Calculated properties

crystal & space group & case & measured & method & remark & result \\
\hline
Ba1 Cd2 Sb2 & P-3m1 & - & - & WC & doubtful & density of states N(E) averaged over approximately E$_{F}$ ± 0.2 eV 0.048 states/eV per atom \\
alpha-MnTe & P63/mmc & -1% biaxial strain in the (0001) plane & - & PBEsol & doubtful & density of states N(E) averaged over approximately E$_{F}$ ± 0.2 eV 0.191 states/eV per atom \\
NbO2 & I41/amd & -1.5% biaxial strain in the (001) plane & - & PBEsol & - & density of states N(E) averaged over approximately E$_{F}$ ± 0.2 eV 0.221 states/eV per atom; energy difference ΔE with respect to the unstrained lattice 13.24 meV/atom; mean in-plane stress σ$_{∥}$ (positive = tensile) -12.20 GPa \\
C4 Li3 Ru1 & Immm & - & - & PBEsol & - & density of states N(E) averaged over approximately E$_{F}$ ± 0.2 eV 0.290 states/eV per atom \\
Au1 Cu1 Hf4 & C2/m & -3% (001) biaxial strain, out-of-plane dimension fixed & - & PBE & - & density of states N(E) averaged over approximately E$_{F}$ ± 0.2 eV 0.476 states/eV per atom; energy difference ΔE with respect to the unstrained lattice 34.45 meV/atom; mean in-plane stress σ$_{∥}$ (positive = tensile) -9.840 GPa \\
Cr1 Mn1 S2 & Imm2 & - & - & LDA & - & density of states N(E) averaged over approximately E$_{F}$ ± 0.2 eV 0.860 states/eV per atom; spin polarization P close to the Fermi level -6.38 %; max. atomic spin moment m$_{s}$ 3.438 Bohr magnetons \\
Ag1 Li1 & P3m1 & [11-20] axis strained uniaxially by +3% & - & LDA & - & density of states N(E) averaged over approximately E$_{F}$ ± 0.2 eV 0.343 states/eV per atom; average Fermi velocity 9.348 10⁵ m/s \\
ordered Ta$_{0.25}$Nb$_{0.75}$N & Pm & [010] axis strained uniaxially by +1% & - & r2SCAN & - & density of states N(E) averaged over approximately E$_{F}$ ± 0.2 eV 0.265 states/eV per atom \\
Pt1 Ta1 Te4 & P2/m & - & - & r2SCAN+rVV10 & - & density of states N(E) averaged over approximately E$_{F}$ ± 0.2 eV 0.567 states/eV per atom \\
CuIn4 & I4/mmm & - & - & revPBE & - & density of states N(E) averaged over approximately E$_{F}$ ± 0.2 eV 0.403 states/eV per atom \\
TaMoS3Se & P3m1 & +2% biaxial strain in the (0001) plane & - & LDA & - & density of states N(E) averaged over approximately E$_{F}$ ± 0.2 eV 0.434 states/eV per atom \\
SnZnO2 & R-3m & at 12 GPa & - & r2SCAN & - & density of states N(E) averaged over approximately E$_{F}$ ± 0.2 eV 0.119 states/eV per atom \\
Co3 Ir1 & Cmmm & biaxially strained by -3% in the (001) plane & - & PBEsol & - & density of states N(E) averaged over approximately E$_{F}$ ± 0.2 eV 1.365 states/eV per atom; average Fermi velocity 3.271 10⁵ m/s; spin polarization P close to the Fermi level -14.45 %; max. atomic spin moment m$_{s}$ 1.569 Bohr magnetons; energy difference ΔE with respect to the unstrained lattice 31.94 meV/atom; mean in-plane stress σ$_{∥}$ (positive = tensile) -15.80 GPa \\
Ge1 Ni1 Pt1 Si1 & Pm & - & - & PBE & - & density of states N(E) averaged over approximately E$_{F}$ ± 0.2 eV 0.289 states/eV per atom \\
PdPtGeSi & Pm & - & - & LDA & - & density of states N(E) averaged over approximately E$_{F}$ ± 0.2 eV 0.278 states/eV per atom \\
Cr1 Sb1 & F-43m & P = 10 GPa & Cr1 Sb1 (P63/mmc) at ambient pressure: ordered moment 2.7 μB (for Cr, 298 K, neutron diffraction) & PBE & - & density of states N(E) averaged over approximately E$_{F}$ ± 0.2 eV 0.428 states/eV per atom; average Fermi velocity 5.428 10⁵ m/s; spin polarization P close to the Fermi level 96.73 %; max. atomic spin moment m$_{s}$ 3.128 Bohr magnetons; H − H(P63/mmc) 950.8 meV/atom \\
As3 Bi1 Ga4 & Pmm2 & P = 2 GPa & - & LDA & - & density of states N(E) averaged over approximately E$_{F}$ ± 0.2 eV 0.018 states/eV per atom \\
cubic LuH$_{2}$ & - & - & - & WC & - & density of states N(E) averaged over approximately E$_{F}$ ± 0.2 eV 0.195 states/eV per atom; average Fermi velocity 7.122 10⁵ m/s \\
O3 Ti1 Y1 & Pm-3m & same cell size and shape as YAlO$_{3}$ & - & PBE & - & density of states N(E) averaged over approximately E$_{F}$ ± 0.2 eV 0.304 states/eV per atom \\
Pb3 Si3 Sn2 & Cm & - & - & PBEsol & - & density of states N(E) averaged over approximately E$_{F}$ ± 0.2 eV 0.251 states/eV per atom \\
Ge4 Pb1 Si3 & P3m1 & - & - & LDA & - & density of states N(E) averaged over approximately E$_{F}$ ± 0.2 eV 0.152 states/eV per atom \\
Nb1 O6 Sn1 Sr2 & P4/mmm & P = 6 GPa & - & r2SCAN & - & density of states N(E) averaged over approximately E$_{F}$ ± 0.2 eV 0.334 states/eV per atom \\
Mn3Cu3SbP2 & P-6 & - & - & PBE & not the ground state & density of states N(E) averaged over approximately E$_{F}$ ± 0.2 eV 0.598 states/eV per atom; spin polarization P close to the Fermi level -16.51 %; max. atomic spin moment m$_{s}$ 2.771 Bohr magnetons \\
As1 P1 Zn3 & Cmme & - & - & PBEsol & - & density of states N(E) averaged over approximately E$_{F}$ ± 0.2 eV 0.198 states/eV per atom \\